First-principles data

[SevenNet-l3i5 (machine-learned potential)] MgTaNi2 (P4/mmm): lowest zone-center optical phonon frequency (negative if imaginary) = 128.7 cm^-1
[DFT-PBEsol] KFe2S2 (I4/mmm): atomic volume = 16.5 Å^3/atom